Computed values

Formula  Case  Theory  Remark  Log10 of the reaction probability per collision from the gas (300 °C, if the layer doesn't block it)
CH$_3$CH$_2$I* → CH$_2$CH$_2$I* + H* on Mo(110) precovered with 1.7 C$_6$H$_6$/nm²  simulation cell of 1.75 nm² in the surface plane  harmonic transition-state theory on rev-vdW-DF2  this method missed its lab check on clean surfaces' barriers; any barrier to entering the layer is left out; the saddle is mainly another motion than the bond's breaking; may be too fast, as any rise to the separated fragments isn't counted; a reactant or product has no intact minimum; further bonds break past the saddle  0.0